When Ti5ZnN6 (C2/m) is calculated with PBEsol, the net spin moment is 0.00 μ_B/atom.